With r2SCAN, we obtain for BiNa2RbCs3As (P3m1) a heat of formation of -0.47 eV per atom.

Calculations on OsNaCsO4 (I-4) with HSE06 yield a heat of formation of -1.26 eV per atom.

With LDA, we obtain for CsGeN (P4/nmm) a heat of formation of 0.01 eV per atom.

Calculations on Ga3PdY4 (Imm2) with OFR2 (remark: doubtful: it includes the strain energy of another functional's geometry) yield a heat of formation of -0.75 eV per atom.

With PBEsol, we obtain for Na2Ga2GeSn (P-6m2) a heat of formation of -0.08 eV per atom.

With HSE06, we obtain for Co5Ni (Cmmm) (remark: doubtful: it includes the strain energy of another functional's geometry) a heat of formation of -0.10 eV per atom.

Calculations on RbTl2AsF6 (Fm-3m) with MS-PBEl yield a heat of formation of -1.92 eV per atom.

Calculations on GaZn2Ca3 (P-3m1) with OFR2 (remark: doubtful: it includes the strain energy of another functional's geometry) yield a heat of formation of -0.29 eV per atom.

Calculations on TiSe2 (R-3m) with vdW-DF2 yield a heat of formation of -1.11 eV per atom.

With r2SCAN, we obtain for SrMgSn2Se4 (Imma) (Imma order with 62% unlike pairs) a heat of formation of -1.09 eV per atom.

With optB88-vdW, we obtain for Ge2H4O2SSe (Pc) (remark: doubtful: it includes the strain energy of another functional's geometry) a heat of formation of -0.29 eV per atom.

With PBEsol, we obtain for CdCu4In (F-43m) a heat of formation of -0.01 eV per atom.

Calculations on InCu3 (Pmmn) with HSE06 yield a heat of formation of -0.05 eV per atom.

With r2SCAN, we obtain for Zn2PAs3 (Cmc21) (remark: doubtful) a heat of formation of -0.15 eV per atom.

With PBEsol, we obtain for Sc2Sb2Se3Te3 (Imm2) a heat of formation of -0.60 eV per atom.

Calculations on Zn3Mn2Zr (P4/mmm) with MACE-MPA-0 (machine-learned potential) yield a heat of formation of -0.08 eV per atom.